Pt3Te8 [R-3, no. 148], (0001) surface, 3.6 Å film
functional: rVV10
remark: doubtful: it includes the strain energy of another functional's geometry
E_surf: 0.46 J/m²

CsCrSe2 [R-3m], (11-20) surface, 5.8 Å film
functional: HSE06
remark: doubtful: it includes the strain energy of another functional's geometry
E_surf: 0.39 J/m²

Ni4Cu4Zn [I4/mmm, no. 139], (001) surface, 3.6 Å film
functional: vdW-DF3-opt1
remark: doubtful: it includes the strain energy of another functional's geometry
E_surf: 2.19 J/m²

FeCo3Ga2 [P4/mmm, no. 123], (110) surface, 6.0 Å film
functional: PET-OMat-S (machine-learned potential)
E_surf: 1.70 J/m²

Sc2TiRh3 [P4/mmm, no. 123], (110) surface, 8.8 Å film
functional: MACE-MPA-0 (machine-learned potential)
E_surf: 1.50 J/m²

ZrNi2Ge3 [I4/mmm, no. 139], (101) surface, 7.7 Å film
functional: SOGGA
remark: doubtful: it includes the strain energy of another functional's geometry
E_surf: 1.88 J/m²

Pd2AsTe [P-6m2, no. 187], (11-20) surface, 4.0 Å film
functional: HSE06
remark: doubtful: it includes the strain energy of another functional's geometry
E_surf: 0.40 J/m²

Sr2GdO4 [Pbam, no. 55], (100) surface, 15.3 Å film
functional: r²SCAN
E_surf: 1.30 J/m²

CaAl2Se4 [I422, no. 97], (100) surface, 14.9 Å film
functional: PBEsol
E_surf: 0.20 J/m²

Pd2Ag7 [P-31m, no. 162], (0001) surface, 13.9 Å film
functional: r²SCAN
E_surf: 0.93 J/m²

Ni4Au3 [I4/mmm, no. 139], (100) surface, 4.1 Å film
functional: r²SCAN
remark: doubtful: it includes the strain energy of another functional's geometry
E_surf: 1.51 J/m²

Hf2Nb3TiC6 [C2/m, no. 12], (100) surface, 14.3 Å film
functional: r2SCAN+SOC
remark: doubtful: it includes the strain energy of another functional's geometry
E_surf: 3.55 J/m²

TlAlPo2 [I4/mcm, no. 140], (100) surface, 8.6 Å film
functional: PBEsol
E_surf: 0.19 J/m²

ScSe (scandium monoselenide) [P-6m2, no. 187], (11-20) surface, 9.0 Å film
functional: rMS-RPBEl
remark: doubtful: it includes the strain energy of another functional's geometry
E_surf: 0.69 J/m²

NiVO4 [C2/m], (001) surface, 18.0 Å film
functional: SevenNet-0 (machine-learned potential)
E_surf: 0.35 J/m²

Ag2AuIn [P3m1, no. 156], (11-20) surface, 9.0 Å film
functional: PBEsol
E_surf: 0.73 J/m²

CdZn3S2Te2 [P3m1, no. 156], (11-20) surface, 10.3 Å film
functional: PBEsol
E_surf: 0.27 J/m²

TaMoO4 [I41md, no. 109], (110) surface, 4.9 Å film
functional: r²SCAN
E_surf: 1.57 J/m²

Ge5S2SeTe2 [Cm, no. 8], (010) surface, 4.0 Å film
functional: HSE06
remark: doubtful: it includes the strain energy of another functional's geometry
E_surf: 0.09 J/m²

Mg4Au3Cu [R-3m, no. 166], (11-20) surface, 11.4 Å film
functional: BEEF-vdW
remark: doubtful: it includes the strain energy of another functional's geometry
E_surf: 0.87 J/m²

Si2CGe [Cm, no. 8], (010) surface, 10.0 Å film
functional: PBEsol
E_surf: 1.07 J/m²

BaCa3Pd [I4mm, no. 107], (100) surface, 5.7 Å film
functional: PET-OMat-S (machine-learned potential)
E_surf: 0.36 J/m²

antifluorite lithium sulfide, (110) surface, 10.1 Å film
functional: PBEsol+D3(BJ)
E_surf: 0.90 J/m²

K2TlVSe4 [I-42m, no. 121], (001) surface, 7.6 Å film
functional: BEEF-vdW
remark: doubtful: it includes the strain energy of another functional's geometry
E_surf: 0.20 J/m²